First-principles data

According to r2SCAN meta-GGA, interstitial C in monoclinic HfO2 in P21/c, No. 14 (charge state +4) has a mean Bader charge on 2 O atoms at 3.2 Å from the defect centre of -1.35 e, a mean Bader charge on 2 O atoms at 3.3 Å from the defect centre of -1.32 e, a Bader charge of one O atom 3.6 Å from the defect center of -1.36 e and a Bader charge of one O atom 4.2 Å from the defect center of -1.31 e.

According to r²SCAN on r²SCAN+rVV10 geometries, an O atom (in C2H5O; bonded to C, and to 3 Mo of the surface) of reacted Si(OEt)4 (split into C6H15O3Si (on Mo and O) and C2H5O (on Mo)) on Mo(110), with half a layer of O in threefold hollows (2×1) (coverage 0.89 per nm²) (remark: other products may be lower) has a Bader atomic charge q(O) in the electronic ground state of -1.15 e, a net Bader charge of the core-ionized oxygen atom, core-hole charge included of -0.74 e and a number of electrons gained by the adsorbate on core-hole formation from Bader analysis, which overestimates the charge transfer of 0.50.